DFT results

compound  space group  system  theory  a [Å]  lattice parameter b [Å]  unit cell dimension c [Å]  ρ_calc [g/cc]  mean nearest-neighbor separation [Å]  minimum first-shell distance around P [Å]
Ga3P2As  Imm2  +2.4% uniaxial strain along [001]  PBE  3.921  11.76  5.716  4.359  2.407  2.395